compound	symmetry	system	method	remark	result
Hf2Zr2PtAu3	#107	-	PET-OMat-S (machine-learned potential)	-	formation enthalpy -0.64 eV per atom
half-Heusler TmNiSb	-	(110) slab, 4.4 Å thick film	PBEsol	-	mean NN distance 2.528 angstrom; vertical distance between the film's topmost and bottommost nuclei 2.611 angstrom; separation of the closest pair of atoms 2.521 angstrom
MAX-phase V2GaC	-	chromium on the vanadium site (Cr_{V}), substituted fraction x = 1/16	HSE06	-	density of states N(E) averaged over approximately EF ± 0.4 eV 0.417 states/eV per atom
Pd4Ag	Immm	(110) surface, 9.0 Å film	PBEsol	-	density of states N(E) averaged over approximately EF ± 0.2 eV 1.782 states/eV per atom
Li2HfCl6 (lithium hexachlorohafnate)	-	bromine on the chlorine site (Br_{Cl}) in a sheet, substituted fraction x = 1/24	r2SCAN	-	ionization potential (IP) 8.25 eV
V2Pd3	#11	-	PBEsol	-	calculated VBM–CBM gap 0.00 eV
WMo9Ge4Si2	#1	tin on the silicon site (Sn_{Si}) (next to 10 Mo), substituted fraction x = 1/4	optB88-vdW	doubtful: it includes the strain energy of another functional's geometry	energy of substitution 2.10 eV
Sc3Cu2Al7	C2/m	neutral Al vacancy (6-fold site), 36-atom cell	r2SCAN	-	density of states N(E) averaged over approximately EF ± 0.4 eV 0.447 states/eV per atom
Mg3Hg2Se5	#119	(100) slab, 8.5 Å thick film	PBEsol	-	E_vac − E_CBM 4.42 eV
InAl2PSb2	#156	(11-20) slab, 8.5 Å thick film	r2SCAN	-	ionization potential (IP) 5.15 eV
GeSiCSn	#25	(100) slab, 16.2 Å thick film	LDA	-	density of states N(E) averaged over approximately EF ± 0.2 eV 0.127 states/eV per atom
RuI3	R-3	sheet, 2 layers	r2SCAN+rVV10+SOC	-	density of states N(E) averaged over approximately EF ± 0.2 eV 0.957 states/eV per atom
ZrNb3Fe4P4	#6	-	r2SCAN	-	density of states N(E) averaged over approximately EF ± 0.4 eV 0.502 states/eV per atom; modulus of rigidity (Hill average) 144.1 GPa; isotropic Young's modulus in the Voigt–Reuss–Hill (VRH) scheme 362.6 GPa; alloy formation enthalpy from the Pnma parent compounds ZrFeP and NbFeP 1.545 meV/atom; isotropic Poisson ratio (VRH) 0.258; polycrystalline P-wave velocity 7.568 km/s
hexagonal BaFeO3	-	calcium on the barium site (Ca_{Ba}) (site 2 of 2), substituted fraction x = 1/6	r2SCAN+rVV10	-	density of states N(E) averaged over approximately EF ± 0.4 eV 0.228 states/eV per atom; spin polarization P close to the Fermi level -92.33 %; net spin magnetization integrated over the cell 20 μ_B; maximum atom-resolved spin moment 3.748 μ_B
UOs2Si2	#69	arsenic on the silicon site (As_{Si}), substituted fraction x = 1/16	rVV10	doubtful: it includes the strain energy of another functional's geometry	energy of substitution 0.96 eV
Nb3Ge2	#127	(100) slab, 10.2 Å thick film	PBEsol	-	workfunction 4.32 eV